{"compound": "6-layer WS2 with stacking sequence AbA-BcB-AbA-BcB-CaC-BcB", "system": "sites lettered from the bottom, anions in capitals", "method": "HSE06 on r2SCAN+rVV10 geometries", "remark": "not checked against measurements", "fraction of the VBM state localized on layer 6 from the bottom [%]": 7, "CBM at K vs. vacuum (top surface) [eV]": -3.854, "layer 1 contribution to the CBM (layers counted from the bottom) [%]": 0.00, "layer 2 contribution to the CBM (layers counted from the bottom) [%]": 0.00, "layer 3 contribution to the CBM (layers counted from the bottom) [%]": 100, "layer 4 contribution to the CBM (layers counted from the bottom) [%]": 0.00}